K₂TcOCl₅ (space group Pnma, no. 62) | r²SCAN+rVV10 | average Bader charge of K: 0.87 e | average Bader charge of Tc: 1.91 e | average Bader charge of O: -0.60 e | average Bader charge of Cl: -0.61 e
MgZrPdAu (space group F-43m) | r²SCAN | average Bader charge of Mg: 1.59 e | average Bader charge of Zr: 1.71 e | average Bader charge of Pd: -1.47 e | average Bader charge of Au: -1.83 e
CsAg2YBr6 (space group R3) | r²SCAN+rVV10 | average Bader charge of Cs: 0.86 e | average Bader charge of Ag: 0.53 e | average Bader charge of Y: 2.09 e | average Bader charge of Br: -0.67 e
Ba₂BiFeS₅ (space group Pnma, no. 62) | r²SCAN+rVV10 | average Bader charge of Ba: 1.51 e | average Bader charge of Bi: 1.35 e | average Bader charge of Fe: 1.14 e | average Bader charge of S: -1.10 e
C15H18N2O4S (space group P-1) | r²SCAN+rVV10 | average Bader charge of C: 0.20 e | average Bader charge of H: 0.10 e | average Bader charge of O: -1.31 e | average Bader charge of N: -1.35 e | average Bader charge of S: 3.17 e
Zr2NiRu (space group P4/mmm) | r²SCAN | average Bader charge of Zr: 1.46 e | average Bader charge of Ni: -1.31 e | average Bader charge of Ru: -1.61 e
BiMnIrO6 (space group P42nm) | r²SCAN+U | average Bader charge of Bi: 2.43 e | average Bader charge of Mn: 1.83 e | average Bader charge of Ir: 2.03 e | average Bader charge of O: -1.05 e
SrCuZnAl (space group R3m, no. 160) | r²SCAN | average Bader charge of Sr: 1.35 e | average Bader charge of Cu: -1.29 e | average Bader charge of Zn: -0.93 e | average Bader charge of Al: 0.87 e
SnN2S2 (space group C2/m) | r²SCAN+rVV10 | average Bader charge of Sn: 1.70 e | average Bader charge of N: -0.01 e | average Bader charge of S: -0.84 e
Ti6C3P (space group P21/m) | r²SCAN | average Bader charge of Ti: 1.38 e | average Bader charge of C: -2.13 e | average Bader charge of P: -1.92 e
Ta6C5 (space group C2/m) | r²SCAN | average Bader charge of Ta: 1.69 e | average Bader charge of C: -2.02 e
Mg7In2Al2 (space group C2/m) | r²SCAN | average Bader charge of Mg: 1.21 e | average Bader charge of In: -2.52 e | average Bader charge of Al: -1.71 e
TiMnGe (space group P6̄2m, no. 189) | r²SCAN | average Bader charge of Ti: 1.28 e | average Bader charge of Mn: 0.20 e | average Bader charge of Ge: -1.48 e
NbPd₁₅Sn₄ (space group P4/mmm, no. 123) | r²SCAN | average Bader charge of Nb: 1.55 e | average Bader charge of Pd: -0.33 e | average Bader charge of Sn: 0.84 e
CsKSnO₃ (space group Cmcm, no. 63) | r²SCAN | average Bader charge of Cs: 0.84 e | average Bader charge of K: 0.84 e | average Bader charge of Sn: 2.38 e | average Bader charge of O: -1.35 e
HfPtAu (space group P4/mmm, no. 123) | r²SCAN | average Bader charge of Hf: 1.94 e | average Bader charge of Pt: -1.05 e | average Bader charge of Au: -0.89 e